HSE06 at r2SCAN's lattice run on wurtzite aluminium nitride [P63mc, #186], Si_Al-Hf_Al pair, charge state 0, C1 symmetry finished: mean distance from Si to 3 N neighbours (for the defect's Si) = 1.823 Å